{"compound": "an O vacancy with added NH near the interface of amorphous HfO2 on amorphous InGaZn4O7", "system": "0.6 Å into the amorphous InGaZn4O7 from interface 1", "method": "HSE", "remark": "one site in one model; a metastable level; the passivant doesn't stay bonded at the defect; this method missed its lab check", "E(+2/+1) − E_V, with E_V of amorphous InGaZn₄O₇ [eV]": 1.39}
{"compound": "oxygen vacancy near the a-Al₂O₃/a-InGaZn₄O₇ interface", "system": "distance to interface 1 = 1.0 Å, in a-InGaZn₄O₇, nearest neighbors 1 × Al, 2 × Ga, 1 × Zn", "method": "r²SCAN", "remark": "one site in one model; one charge is only metastable; the glass itself may hold the carrier; not converged with the cell's size; a lower structure may be missing; the same calculation in HSE06 missed its lab check", "E(+2/+1) − E_V, with E_V of amorphous InGaZn₄O₇ [eV]": 2.24, "E(+2/0) − E_V, with E_V of amorphous InGaZn₄O₇ [eV]": 1.68}